Ti5Sn3 (P63/mcm); DFT-LDA; density of states within about 0.4 eV of the Fermi energy: 0.996 states/eV per atom
Mg2PdAu6 (C2/m), Cd substituting for Mg, 1 in 8; HSE06 hybrid DFT; density of states within about 0.4 eV of the Fermi energy: 0.244 states/eV per atom